Relaxed structures from a DFT study of an adlayer of CH3C on Al/Cu-terminated θ-CuAl2(101)

They can include metastable forms and reference structures, such as a clean host or a free molecule. Learned potentials proposed many of the starting structures, and made any amorphous part.

A slab (Al48C28Cu24H42), relaxed in rev-vdW-DF2 with the first 30 atoms held:
142
Lattice="12.0884 0 0 -3.0221 11.6434 0 0 0 22.5" pbc="T T F"
Al 3.979 2.763 6
Al 10.023 2.763 6
Al 0.957 6.644 6
Al 7.001 6.644 6
Al -2.065 10.525 6
Al 3.979 10.525 6
Cu 0 1.254 6.348
Cu 6.044 1.254 6.348
Cu 3.022 5.135 6.348
Cu 9.066 5.135 6.348
Cu 0 9.016 6.348
Cu 6.044 9.016 6.348
Al 0.957 3.626 6.696
Al 7.001 3.626 6.696
Al 3.979 7.507 6.696
Al 10.023 7.507 6.696
Al 0.957 11.388 6.696
Al 7.001 11.388 6.696
Al 2.065 1.235 7.896
Al 8.11 1.235 7.896
Al -0.957 5.116 7.896
Al 5.088 5.116 7.896
Al 2.065 8.997 7.896
Al 8.11 8.997 7.896
Cu 3.022 3.607 8.244
Cu 9.066 3.607 8.244
Cu 0 7.488 8.244
Cu 6.044 7.488 8.244
Cu 3.022 11.369 8.244
Cu 9.066 11.369 8.244
Al 7.955 5.9 8.426
Al 1.982 5.934 8.543
Al 4.993 2.064 8.605
Al -0.948 9.867 8.585
Al 5.082 9.908 8.574
Al 11.084 2.078 8.661
Al 9.884 7.462 9.387
Al 3.953 7.492 9.549
Al 7.045 3.391 9.612
Al 0.928 3.584 9.721
Al 7.056 11.33 9.839
Al 0.969 11.365 9.796
Cu 6.119 5.944 10.107
Cu 2.967 9.773 10.139
Cu -0.202 6.009 10.177
Cu 9.056 9.668 10.157
Cu 9.095 2.019 10.308
Cu 3.014 2.082 10.267
Al 1.034 8.257 10.377
Al 6.764 8.464 10.424
Al 3.536 4.699 10.539
Al 9.223 4.835 10.525
Al 1.172 0.257 10.66
Al 7.206 0.278 10.756
Cu 5.647 4.095 11.469
C -0.076 7.587 11.896
Cu 3.09 7.981 11.864
Cu -1.084 4.534 11.998
Al 1.238 5.275 11.967
Al 9.981 7.363 12.018
Cu 3.245 0.352 12.18
Al 4.949 6.523 12.163
Cu 9.34 0.21 12.286
C 3.08 5.855 12.301
Al -0.77 9.582 12.295
C 0.369 0.786 12.46
Al 11.045 2.199 12.451
Al 1.741 2.4 12.482
C 9.306 5.562 12.483
Al 8.562 10.574 12.479
C 6.43 0.671 12.591
Al 5.036 2.135 12.576
Al 7.846 2.296 12.582
Al 7.307 5.509 12.622
Al 2.468 10.448 12.595
Cu 7.754 8.25 12.848
Al 5.436 9.086 12.891
C 0.429 3.808 13.1
C 6.564 3.683 13.212
C 9.619 8.985 13.241
C 0.448 7.323 13.336
C 0.616 10.5 13.373
C 6.293 7.068 13.527
H 1.458 7.708 13.522
C 3.572 9.092 13.489
C 6.833 10.392 13.519
C 9.482 1.834 13.595
C 3.353 1.908 13.56
H 0.445 6.251 13.635
H 3.236 4.268 13.838
C 3.23 5.37 13.781
C 0.584 0.539 13.996
C 9.385 5.268 14.023
C 6.736 0.456 14.118
H -0.212 7.761 14.102
H 9.43 4.193 14.23
H 4.172 5.7 14.25
H -1.537 11.594 14.194
H 4.51 11.365 14.277
H 2.435 5.748 14.445
H 11.822 0.016 14.471
H 10.264 5.739 14.493
H 7.042 1.376 14.641
H 0.677 1.471 14.581
C 0.338 3.942 14.643
H 8.523 5.665 14.602
H 5.85 0.098 14.674
C 6.198 3.712 14.714
C 9.668 8.835 14.79
C 3.326 8.587 14.903
C 0.536 10.399 14.889
H 5.425 4.45 14.96
H 0.155 4.975 14.996
C 6.795 10.42 15.047
C 3.368 1.837 15.076
C 9.521 1.837 15.113
H 5.82 2.76 15.118
H -0.474 3.342 15.08
H 1.27 3.622 15.139
C 6.259 7.043 15.074
H 3.838 7.648 15.149
H 2.263 8.419 15.144
H 8.855 8.196 15.176
H -1.496 8.361 15.162
H 0.532 9.337 15.193
H 7.082 3.961 15.329
H -2.5 9.793 15.327
H -0.373 10.826 15.34
H 1.387 10.845 15.428
H 2.493 1.349 15.535
H 4.26 1.352 15.506
H 9.243 2.833 15.51
H 3.376 2.869 15.483
H 5.57 6.289 15.488
H 7.242 6.824 15.527
H 5.937 7.998 15.514
H 7.243 9.501 15.453
H 5.774 10.465 15.469
H 7.354 11.244 15.512
H 8.804 1.143 15.584
H 10.509 1.615 15.552
H 3.678 9.334 15.647

A slab (Al48C28Cu24H42), relaxed in rev-vdW-DF2 with the first 30 atoms held:
142
Lattice="12.0884 0 0 -3.0221 11.6434 0 0 0 22.5" pbc="T T F"
Al 3.979 2.763 6
Al 10.023 2.763 6
Al 0.957 6.644 6
Al 7.001 6.644 6
Al -2.065 10.525 6
Al 3.979 10.525 6
Cu 0 1.254 6.348
Cu 6.044 1.254 6.348
Cu 3.022 5.135 6.348
Cu 9.066 5.135 6.348
Cu 0 9.016 6.348
Cu 6.044 9.016 6.348
Al 0.957 3.626 6.696
Al 7.001 3.626 6.696
Al 3.979 7.507 6.696
Al 10.023 7.507 6.696
Al 0.957 11.388 6.696
Al 7.001 11.388 6.696
Al 2.065 1.235 7.896
Al 8.11 1.235 7.896
Al -0.957 5.116 7.896
Al 5.088 5.116 7.896
Al 2.065 8.997 7.896
Al 8.11 8.997 7.896
Cu 3.022 3.607 8.244
Cu 9.066 3.607 8.244
Cu 0 7.488 8.244
Cu 6.044 7.488 8.244
Cu 3.022 11.369 8.244
Cu 9.066 11.369 8.244
Al 5.024 2.065 8.527
Al 11.066 2.066 8.54
Al 2.082 6.026 8.58
Al 8.125 6.024 8.589
Al -0.968 9.851 8.607
Al 5.074 9.85 8.602
Al 0.923 3.603 9.571
Al 6.948 3.605 9.558
Al 0.998 11.263 9.821
Al 7.034 11.263 9.816
Al 4.048 7.482 9.864
Al 10.092 7.483 9.868
Cu 2.983 1.947 10.034
Cu 9.012 1.958 10.056
Cu -0.058 5.889 10.065
Cu 5.977 5.889 10.067
Cu 3.106 9.837 10.239
Cu 9.15 9.839 10.24
Al 0.741 0.761 10.373
Al 6.767 0.77 10.38
Al 3.595 4.561 10.547
Al 9.671 4.561 10.521
Al 1.29 8.159 10.624
Al 7.326 8.173 10.62
Cu -0.45 4.047 11.708
Cu 5.562 4.06 11.717
Cu 2.522 0.352 11.905
Cu 8.548 0.354 11.921
Al 10.739 1.432 12.034
Al 4.682 1.457 12.076
Al 7.757 3.128 12.134
Al 1.738 3.116 12.152
C 9.822 3.191 12.238
Cu 3.698 8.371 12.272
Cu 9.745 8.374 12.27
C 3.783 3.211 12.374
C 0.733 1.299 12.498
C 6.777 1.315 12.511
Al 2.2 6.173 12.491
Al 8.244 6.195 12.464
Al -0.513 6.34 12.502
Al 5.527 6.349 12.504
Al 2.962 10.785 12.549
C 0.816 7.854 12.555
C 6.858 7.862 12.553
Al 9.007 10.789 12.557
Al -0.059 9.72 12.705
Al 5.992 9.727 12.711
C 0.885 4.775 13.127
C 6.949 4.787 13.097
C 1.098 11.362 13.123
C 7.14 11.374 13.122
C 3.846 6.712 13.448
C 9.889 6.698 13.432
C -1.817 9.76 13.649
C 4.231 9.758 13.646
C 9.728 3.445 13.781
C 3.758 3.521 13.901
H 9.583 4.514 13.97
C 1.141 8.225 14.044
C 7.19 8.206 14.049
C 0.681 1.332 14.065
C 6.662 1.322 14.076
H 3.256 4.475 14.094
H 2.098 8.741 14.17
H 8.143 8.728 14.177
H 8.903 2.913 14.291
H 10.639 3.143 14.319
H 4.76 3.607 14.341
H 6.011 2.136 14.431
H 0.127 2.208 14.432
H 6.261 0.406 14.527
H 0.219 0.46 14.546
H 1.695 1.396 14.49
H 7.647 1.465 14.545
H 3.217 2.756 14.485
H 0.365 8.851 14.546
H 6.411 8.817 14.562
C 0.786 4.658 14.68
C 6.908 4.736 14.658
H 1.151 7.331 14.688
H 7.216 7.299 14.677
C 0.899 11.576 14.659
C 6.936 11.627 14.652
H 4.144 0.955 15.001
H 10.194 1.012 14.969
H -0.253 4.623 15.044
C 3.922 6.725 14.973
C 10.004 6.713 14.956
H -0.132 11.375 14.973
H 5.899 11.451 14.962
H 6.922 3.724 15.091
H 1.29 3.775 15.104
H 6.021 5.23 15.086
H 7.779 5.245 15.105
H 1.25 5.516 15.199
C -1.916 9.724 15.169
C 4.14 9.727 15.166
H -1.125 7.111 15.327
H 1.536 10.907 15.265
H 7.557 10.961 15.278
H 3.874 5.698 15.377
H 9.947 5.689 15.37
H 4.861 7.146 15.369
H 3.105 7.268 15.475
H 9.21 7.274 15.475
H 3.19 9.328 15.562
H 9.215 9.335 15.559
H -1.846 10.747 15.582
H 4.202 10.752 15.575
H -1.129 9.149 15.687
H 4.937 9.165 15.683

A slab (Al48C28Cu24H42), relaxed in rev-vdW-DF2 with the first 30 atoms held:
142
Lattice="12.0884 0 0 -3.0221 11.6434 0 0 0 22.5" pbc="T T F"
Al 3.979 2.763 6
Al 10.023 2.763 6
Al 0.957 6.644 6
Al 7.001 6.644 6
Al -2.065 10.525 6
Al 3.979 10.525 6
Cu 0 1.254 6.348
Cu 6.044 1.254 6.348
Cu 3.022 5.135 6.348
Cu 9.066 5.135 6.348
Cu 0 9.016 6.348
Cu 6.044 9.016 6.348
Al 0.957 3.626 6.696
Al 7.001 3.626 6.696
Al 3.979 7.507 6.696
Al 10.023 7.507 6.696
Al 0.957 11.388 6.696
Al 7.001 11.388 6.696
Al 2.065 1.235 7.896
Al 8.11 1.235 7.896
Al -0.957 5.116 7.896
Al 5.088 5.116 7.896
Al 2.065 8.997 7.896
Al 8.11 8.997 7.896
Cu 3.022 3.607 8.244
Cu 9.066 3.607 8.244
Cu 0 7.488 8.244
Cu 6.044 7.488 8.244
Cu 3.022 11.369 8.244
Cu 9.066 11.369 8.244
Al 7.956 5.901 8.425
Al 1.982 5.934 8.544
Al 4.993 2.064 8.606
Al -0.948 9.868 8.585
Al 5.082 9.908 8.574
Al 11.085 2.078 8.66
Al 9.884 7.462 9.387
Al 3.954 7.491 9.549
Al 7.046 3.391 9.612
Al 0.927 3.585 9.723
Al 7.057 11.331 9.84
Al 0.97 11.364 9.796
Cu 6.121 5.945 10.107
Cu 2.969 9.774 10.139
Cu -0.199 6.01 10.177
Cu 9.056 9.669 10.157
Cu 9.097 2.02 10.308
Cu 3.013 2.082 10.266
Al 1.037 8.257 10.376
Al 6.765 8.464 10.424
Al 3.539 4.697 10.539
Al 9.225 4.836 10.524
Al 1.175 0.256 10.662
Al 7.209 0.278 10.755
Cu 5.65 4.096 11.47
C -0.071 7.587 11.896
Cu 3.094 7.981 11.864
Cu -1.079 4.53 11.992
Al 1.241 5.275 11.967
Al 9.986 7.361 12.017
Cu 3.249 0.351 12.181
Al 4.952 6.523 12.164
Cu 9.343 0.21 12.287
C 3.084 5.854 12.301
Al -0.766 9.581 12.297
C 0.373 0.783 12.463
Al 11.05 2.197 12.454
Al 1.746 2.399 12.483
C 9.311 5.56 12.481
Al 8.566 10.572 12.482
C 6.434 0.671 12.591
Al 5.04 2.135 12.576
Al 7.849 2.296 12.582
Al 7.311 5.509 12.623
Al 2.472 10.448 12.595
Cu 7.758 8.247 12.847
Al 5.441 9.086 12.893
C 0.433 3.808 13.1
C 6.569 3.683 13.213
C 9.623 8.982 13.242
C 0.456 7.324 13.335
C 0.621 10.499 13.374
C 6.297 7.067 13.528
H 1.47 7.699 13.517
C 3.576 9.093 13.488
C 6.837 10.393 13.521
C 9.486 1.834 13.596
C 3.358 1.908 13.56
H 0.442 6.253 13.637
H 3.238 4.267 13.838
C 3.234 5.368 13.781
C 0.59 0.535 13.998
C 9.391 5.267 14.021
C 6.739 0.457 14.118
H -0.196 7.772 14.101
H 9.428 4.192 14.229
H 4.177 5.697 14.249
H -1.525 11.598 14.195
H 4.511 11.365 14.279
H 2.44 5.749 14.445
H 11.834 0.003 14.474
H 10.274 5.732 14.489
H 7.047 1.377 14.641
H 0.674 1.467 14.585
C 0.344 3.942 14.643
H 8.533 5.672 14.6
H 5.852 0.103 14.674
C 6.205 3.712 14.714
C 9.672 8.825 14.79
C 3.329 8.588 14.903
C 0.542 10.398 14.89
H 5.439 4.456 14.963
H 0.165 4.975 14.996
C 6.8 10.425 15.049
C 3.373 1.839 15.077
C 9.525 1.838 15.114
H 5.819 2.762 15.117
H -0.471 3.345 15.081
H 1.275 3.618 15.138
C 6.262 7.042 15.075
H 3.839 7.647 15.148
H 2.266 8.424 15.143
H 8.825 8.235 15.178
H -1.521 8.293 15.155
H 0.515 9.337 15.195
H 7.092 3.953 15.329
H -2.436 9.784 15.33
H -0.355 10.846 15.345
H 1.404 10.824 15.428
H 4.261 1.345 15.506
H 2.494 1.359 15.537
H 9.248 2.835 15.51
H 3.391 2.87 15.482
H 5.563 6.298 15.489
H 7.242 6.811 15.528
H 5.952 8.002 15.515
H 7.251 9.509 15.458
H 5.78 10.47 15.472
H 7.359 11.25 15.511
H 8.808 1.146 15.585
H 10.513 1.616 15.552
H 3.684 9.334 15.647

A slab (Al48C28Cu24H42), relaxed in rev-vdW-DF2 with the first 30 atoms held:
142
Lattice="12.0884 0 0 -3.0221 11.6434 0 0 0 22.5" pbc="T T F"
Al 3.979 2.763 6
Al 10.023 2.763 6
Al 0.957 6.644 6
Al 7.001 6.644 6
Al -2.065 10.525 6
Al 3.979 10.525 6
Cu 0 1.254 6.348
Cu 6.044 1.254 6.348
Cu 3.022 5.135 6.348
Cu 9.066 5.135 6.348
Cu 0 9.016 6.348
Cu 6.044 9.016 6.348
Al 0.957 3.626 6.696
Al 7.001 3.626 6.696
Al 3.979 7.507 6.696
Al 10.023 7.507 6.696
Al 0.957 11.388 6.696
Al 7.001 11.388 6.696
Al 2.065 1.235 7.896
Al 8.11 1.235 7.896
Al -0.957 5.116 7.896
Al 5.088 5.116 7.896
Al 2.065 8.997 7.896
Al 8.11 8.997 7.896
Cu 3.022 3.607 8.244
Cu 9.066 3.607 8.244
Cu 0 7.488 8.244
Cu 6.044 7.488 8.244
Cu 3.022 11.369 8.244
Cu 9.066 11.369 8.244
Al 7.955 5.9 8.425
Al 1.982 5.935 8.544
Al 4.991 2.063 8.606
Al -0.949 9.867 8.584
Al 5.08 9.907 8.574
Al 11.083 2.077 8.661
Al 9.883 7.461 9.386
Al 7.043 3.391 9.611
Al 3.953 7.491 9.55
Al 0.926 3.584 9.719
Al 7.054 11.33 9.838
Al 0.967 11.364 9.795
Cu 6.119 5.944 10.108
Cu 2.966 9.772 10.139
Cu -0.203 6.011 10.178
Cu 9.056 9.668 10.156
Cu 9.092 2.019 10.307
Cu 3.011 2.081 10.267
Al 1.031 8.258 10.377
Al 6.764 8.464 10.423
Al 3.534 4.696 10.539
Al 9.218 4.834 10.526
Al 1.168 0.257 10.659
Al 7.201 0.279 10.755
Cu 5.645 4.094 11.468
C -0.082 7.589 11.893
Cu 3.086 7.979 11.864
Cu -1.089 4.534 11.998
Al 1.236 5.267 11.965
Al 9.974 7.362 12.018
Cu 3.241 0.351 12.179
Al 4.944 6.521 12.163
Cu 9.334 0.21 12.284
C 3.075 5.852 12.3
Al -0.778 9.582 12.292
C 0.363 0.784 12.459
Al 11.04 2.198 12.452
Al 1.736 2.397 12.482
C 9.301 5.56 12.484
Al 8.556 10.572 12.478
C 6.423 0.671 12.59
Al 5.029 2.135 12.575
Al 7.84 2.295 12.582
Al 7.302 5.508 12.624
Al 2.462 10.448 12.594
Cu 7.747 8.248 12.849
Al 5.43 9.086 12.888
C 0.423 3.805 13.1
C 6.559 3.682 13.213
C 9.612 8.983 13.241
C 0.443 7.323 13.332
C 0.609 10.498 13.372
C 6.287 7.066 13.527
H 1.457 7.698 13.515
C 3.565 9.092 13.487
C 6.826 10.392 13.517
C 9.477 1.833 13.595
C 3.347 1.907 13.56
H 0.429 6.251 13.632
H 3.231 4.264 13.837
C 3.225 5.366 13.78
C 0.577 0.535 13.995
C 9.379 5.267 14.025
C 6.728 0.456 14.117
H -0.209 7.769 14.099
H 9.421 4.192 14.232
H 4.167 5.696 14.249
H -1.539 11.597 14.192
H 4.502 11.365 14.276
H 2.429 5.745 14.444
H 11.819 0.005 14.469
H 10.258 5.737 14.495
H 7.034 1.376 14.64
H 0.662 1.467 14.582
C 0.333 3.94 14.643
H 8.517 5.667 14.602
H 5.841 0.099 14.672
C 6.192 3.71 14.714
C 9.662 8.83 14.789
C 3.318 8.586 14.902
C 0.529 10.397 14.887
H 5.423 4.451 14.961
H 0.157 4.974 14.996
C 6.788 10.421 15.046
C 3.361 1.837 15.076
C 9.514 1.836 15.113
H 5.81 2.759 15.117
H -0.483 3.345 15.081
H 1.263 3.614 15.139
C 6.25 7.042 15.075
H 3.829 7.646 15.146
H 2.255 8.42 15.14
H 8.832 8.215 15.176
H -1.516 8.329 15.159
H 0.515 9.335 15.19
H 7.077 3.955 15.331
H -2.479 9.789 15.328
H -0.375 10.833 15.34
H 1.385 10.835 15.427
H 4.25 1.345 15.506
H 2.483 1.354 15.535
H 9.238 2.832 15.51
H 3.376 2.868 15.483
H 5.557 6.292 15.489
H 7.232 6.819 15.529
H 5.932 7.999 15.513
H 7.236 9.503 15.453
H 5.766 10.465 15.467
H 7.346 11.245 15.51
H 8.796 1.143 15.583
H 10.502 1.613 15.552
H 3.671 9.331 15.647
